Computed values

RPBE predicts that silicon dioxide (SiO2) (P3_121, no. 152) (α-quartz, uniaxial compression along [10-10], all other stress components relaxed) has a true compressive stress at 24% compression of 23.1 GPa, a true compressive stress at 25% compression of 22.5 GPa and a true compressive stress at 26% compression of 21.6 GPa.

r2SCAN+rVV10 predicts that the tetragonal polymorph of Hf0.5Zr0.5O2 (P42/nmc) with 6.25% of its cation sites taken by La and 6.25% by Ta (epitaxial constraint: polar phase (001), biaxial strain 0%, orientation of lowest energy for this phase, 1 SQS, Hf14Zr14La2Ta2O64) (remark: the tetragonal cell is distorted, and is tetragonal only on average) has a La effective coordination number of 7.8, an average bond length of La of 2.413 Å, a Hf effective coordination number of 6.5, an average bond length of Hf of 2.131 Å, a Zr effective coordination number of 6.4 and an average bond length of Zr of 2.142 Å.

transition-state theory on optB88-vdW//r2SCAN+rVV10 gives the reaction [C6H17N2Si]* + Ru(tmm)(CO)3 → [C6H17N2Si]Ru(tmm)(CO)2* + CO (Ru(tmm)(CO)3 = tricarbonyl(trimethylenemethane)ruthenium) at a full inhibitor layer of bis(dimethylamino)dimethylsilane (bound by SiMe2(NMe2)2 → SiC6H17N2* + ½ H2; 1.9 per nm²) on bare ruthenium(0001) (at a gas pressure of 10 Pa, in a 1.57 nm² simulation cell) (remark: not checked against measurements; an unconfirmed saddle; with estimated vibrations) a log10 of the forward rate constant from the adsorbed state (s⁻¹) at 250 °C of -4.9.

LAK on r2SCAN geometries predicts that a Ga atom (bonded to 5 O; 3.88 Å from the defect) at interstitial H (charge +1; as a hydroxyl; nearest metals Ga at 2.5 Å, In at 2.7 Å, Ga at 2.8 Å, In at 3.1 Å and Ga at 3.2 Å) in amorphous phase of In-Ga-Zn-O with 1:4:1 cation stoichiometry (remark: such values missed their lab check; a learned potential made the glass) has a ⁷¹Ga quadrupolar coupling constant C_Q of -16.8 MHz.